Calculated properties

molybdenum ditelluride [P6̄m2, hexagonal] was studied in r2SCAN + spin-orbit coupling (remark: The undoped crystal's own electrons and holes change the coefficient by 10 μV/K or more up to 10¹⁹ per cm³ at 900 K, and the second set's often at heavier doping and lower temperature too. Those values hang on the gap, and on giving electrons and holes the same relaxation time. r2SCAN usually makes a gap too narrow. HSE06 gives these bands a gap of 1.17 eV), where its undoped Seebeck coefficient (600 K) equals -268 μV/K and its undoped Seebeck coefficient (900 K) equals -152 μV/K.